Within PBEsol ΔSCF on r²SCAN+rVV10 geometries, a Cl atom (bonded to Mo) of intact adsorbed MoO2Cl2 on monoclinic HfO2(001) after fluorination, with 7.6 F atoms/nm² in bridge sites (surface coverage 0.95 nm⁻²) (remark: not checked against measurements; one of several forms of this termination; the surface is metastable, as it has a lower form; partly dissociated, with a bond stretched by over 18%) is found to have a core-level Cl 2p3/2 binding-energy shift (relative to Cl bonded to Mo in gaseous MoO2Cl2) of -1.62 eV.

Within r²SCAN ΔSCF on r²SCAN+rVV10 geometries, a Cl atom (in Cl4Ta; bonded to Ta) of the adsorbed product of the step TaCl5 → TaCl4* + Cl* on Ru(0001) (clean surface) (surface coverage 0.99 nm⁻²) (remark: not checked against measurements; the product may have lower forms) is found to have a core-level Cl 2p3/2 binding-energy shift (relative to Cl bonded to Ta in gaseous TaCl5, the mean over its unlike such atoms, after adding the adsorbate-free surface's work function) of -2.43 eV, an initial-state part of the Cl 2p3/2 shift (relative to Cl bonded to Ta in gaseous TaCl5, the mean over its unlike such atoms, after adding the adsorbate-free surface's work function) of -0.41 eV and a final-state (screening) part of the Cl 2p3/2 shift (relative to Cl bonded to Ta in gaseous TaCl5, the mean over its unlike such atoms, after adding the adsorbate-free surface's work function) of -2.02 eV.